At the transition-state theory on rev-vdW-DF2//r2SCAN+rVV10 (no better than guessing on published processes) level, the initial uptake of MoCl5 after the inhibitor (dimethylamino)trimethylsilane (100 Pa; a full layer wherever it stays) on a-Si3N4 (4.3 NH2/nm², 4.3 NH/nm²) vs. a-SiO2 (4.1 OH/nm²) (precursor at 10 Pa) (remark: this method missed its lab check on sticking probabilities; first steps on ideal surfaces, not a film's selectivity; one patch of a glass that a learned potential made; the slab has a lower form; this approach missed its lab check on selectivity) shows a log10 of the uptake selectivity for Si3N4 over SiO2 (ratio of rates) at 250 °C of 17.3.